| Compound | System | Functional | Remark | Quadrupole coupling C_Q of ⁷¹Ga [MHz] | Field-gradient asymmetry η |
|---|---|---|---|---|---|
| non-crystalline InGaZnO4 | Ga atom (bonded to 4 O; 3.85 Å from the defect) at an O vacancy holding one H (charge +1; as H on metal; the missing O was bonded to 2 Ga and 1 Zn; nearest metals Ga at 1.8 Å, Zn at 1.8 Å, Ga at 2.9 Å, Zn at 3.8 Å and Ga at 3.9 Å) | r2SCAN meta-GGA | such values missed their lab check; a learned potential made the glass | 11.0 | 0.57 |